Computed values

orthorhombic CuInSiO4 (Imma, No. 74), substitutional gallium on the silicon site, 1 in 6
functional: optB86b-vdW
net spin magnetic moment per cell: 0.937 μB
maximum spin magnetic moment on a single atom: 0.250 μB